First-principles data

| Compound | Space group | Method | Result | observed |
|---|---|---|---|---|
| rhombohedral Sb2Te3 | R-3m | r²SCAN+rVV10 | density 6.33 g/cm³; energy above competing phases -36 meV/atom; cohesive energy 2.75 eV/atom | density = 6.44 g/cm³ (tetradymite), cohesive energy = 2.53 eV per atom (heats of formation) |
| orthorhombic Ti₈BiO₇ | Cmmm | r2SCAN meta-GGA | density 5.89 g/cm³; energy above competing phases 29 meV/atom; cohesive energy 6.18 eV/atom; states at Fermi level 0.44 per eV per atom | - |
| orthorhombic ScGd₃O₆ | Cmc2₁ | r2SCAN meta-GGA | density 7.24 g/cm³; energy above competing phases 58 meV/atom; cohesive energy 7.01 eV/atom | - |
| rhombohedral AlCdSbS | R3m | r²SCAN+rVV10 | density 4.51 g/cm³; energy above competing phases 37 meV/atom; cohesive energy 3.28 eV/atom | - |